Computed values

## tetragonal rutile SnO2, substitutional Al on the Sn site (AlSn), charge +1, spin 1, about C1 symmetry, nucleus: Sn with 6 O at 2.06 to 2.09 Å, 3.68 Å from the atom with the most spin
r2SCAN on HSE06 geometries results
net spin on the atom (in its Voronoi cell): -0.002 electrons

## zinc blende SiGe, substitutional Cu on the Si site (CuSi), an ordered alloy, charge 0, spin 1/2, about Cs symmetry, nucleus: Si with 4 Ge at 2.40 to 2.41 Å, 2.4 Å from the atom with the most spin
HSE06 results
remark: not the lowest state that a search found; not HSE06's ground state; probably depends on the cell's size; a mean over unlike nuclei or directions; sensitive to the k-mesh
net spin on the atom (in its Voronoi cell): 0.038 electrons
net s spin on the atom (in its PAW sphere): 0.001 electrons
net p spin on the atom (in its PAW sphere): 0.011 electrons
net d spin on the atom (in its PAW sphere): 0.003 electrons

## monoclinic HfO2, substitutional Nb on the Hf site (NbHf), charge -1, spin 1, about C1 symmetry, nucleus: Hf with 7 O at 2.04 to 2.27 Å, 3.41 Å from the atom with the most spin, mean of 2 alike
PBEsol on HSE06 geometries results
net spin on the atom (in its Voronoi cell): 0.018 electrons

## beta-Si3N4 in P6_3/m, Si-O pair (Si_N–O_i), charge 0, spin 1/2, on the N site with 3 Si at a mean 1.74 Å, about C1 symmetry, nucleus: Si with 4 N at 1.72 to 1.82 Å, 3.0 Å from the atom with the most spin
DD-PBE0 on HSE06 geometries results
remark: this charge is never the stable one
net spin on the atom (in its Voronoi cell): 0.008 electrons

## Si-I, B-Cr pair (B_Si–Cr_i), charge +1, spin 2, about Cs symmetry, nucleus: Si with 4 Si at 2.35 to 2.45 Å and 1 Cr at 2.50 Å, 2.5 Å from the atom with the most spin
HSE06 results
net spin on the atom (in its Voronoi cell): 0.054 electrons
net s spin on the atom (in its PAW sphere): -0.003 electrons
net p spin on the atom (in its PAW sphere): 0.004 electrons
net d spin on the atom (in its PAW sphere): 0.007 electrons

## anatase TiO2, substitutional Cu on the Ti site (CuTi), charge +2, spin 5/2, about Cs symmetry, nucleus: Cu with 6 O at 1.93 to 2.01 Å, part of the defect and with the most spin
r2SCAN on HSE06 geometries results
remark: a lower, rearranged state exists
net spin on the atom (in its Voronoi cell): 1.022 electrons

## 4H-SiC in P6_3mc, W at an interstitial site (W_i), 4H polytype, charge +1, spin 1/2, about C3v symmetry, nucleus: Si with 4 C at 1.77 to 2.05 Å and 1 W at 2.21 Å, 2.21 Å from the atom with the most spin, mean of 3 alike
r2SCAN on HSE06 geometries results
net spin on the atom (in its Voronoi cell): 0.020 electrons

## low quartz (SiO2), Ir at an interstitial site (Ir_i), charge +1, spin 1, about C2 symmetry, nucleus: Si with 4 O at 1.59 to 1.67 Å, 2.87 Å from the atom with the most spin, mean of 2 alike
HSE06 results
net spin on the atom (in its Voronoi cell): 0.000 electrons
net p spin on the atom (in its PAW sphere): -0.001 electrons

## sinoite (Si2N2O), vacancy-H pair (V_N–H_i), charge -1, spin 1/2, about C1 symmetry, nucleus: Si with 1 O at 1.68 Å, 2 N at 1.78 to 1.80 Å and 1 Si at 2.52 Å, 2.69 Å from the atom with the most spin
r2SCAN on HSE06 geometries results
remark: this charge is never the stable one
net spin on the atom (in its Voronoi cell): 0.178 electrons

## hexagonal La2O3 in P-3m1, vacancy of O next to a vacancy of O, charge +1, spin 1/2, on the O site with 6 La at a mean 2.73 Å and the O site with 4 La at a mean 2.39 Å, about Cs symmetry, nucleus: La with 6 O at 2.35 to 2.62 Å, 4.02 Å from the atom with the most spin
HSE06 results
net spin on the atom (in its Voronoi cell): 0.136 electrons
net s spin on the atom (in its PAW sphere): 0.003 electrons
net p spin on the atom (in its PAW sphere): 0.005 electrons
net d spin on the atom (in its PAW sphere): 0.043 electrons
net f spin on the atom (in its PAW sphere): 0.004 electrons

## monoclinic ZrO2 in P21/c, Ti on Zr's site, charge +2, spin 1, about C1 symmetry, nucleus: Zr with 7 O at 2.02 to 2.33 Å, 2.33 Å from the atom with the most spin
PBEsol on HSE06 geometries results
remark: a lower, rearranged state exists
net spin on the atom (in its Voronoi cell): -0.017 electrons

## alpha-Al2O3 in R-3c, O-O pair (O_i–O_i), charge +1, spin 1/2, about C1 symmetry, nucleus: Al with 5 O at 1.77 to 2.11 Å, 2.48 Å from the atom with the most spin
DD-PBE0 on HSE06 geometries results
net spin on the atom (in its Voronoi cell): -0.003 electrons

## diamond-cubic Ge in Fd-3m, vacancy-O pair (V_Ge–O_i), at the measured lattice, charge -1, spin 1/2, about Cs symmetry, nucleus: Ge with 3 Ge at 2.46 to 2.55 Å, 3.19 Å from the atom with the most spin
r2SCAN on HSE06 geometries results
remark: probably depends on the cell's size; sensitive to the k-mesh
net spin on the atom (in its Voronoi cell): 0.166 electrons